At the ωB97M-V//r2SCAN+rVV10 with a CCSD(T) cluster correction level, the etch step (*O)3Si(OH) + HF(g) → (*O)3SiF + H2O(g) (HF replacing OH, with a neighbouring group of the surface as the proton's relay) on OH-covered amorphous SiO2 (4.1 nm⁻²) (at one SiO₄ unit with initial-state Si–O distances of 1.59, 1.61, 1.64 and 1.65 Å, lateral cell area 1.45 nm²) (remark: r2SCAN+rVV10 missed its lab check on barriers; one patch of a glass that a learned potential made; one site of one small amorphous model; the surface is metastable, as it has a lower form) shows an activation energy from the adsorbed state of 0.85 eV, a TS energy relative to separated reactants of 0.17 eV and an activation energy of the reverse reaction, measured from an intermediate of 0.58 eV.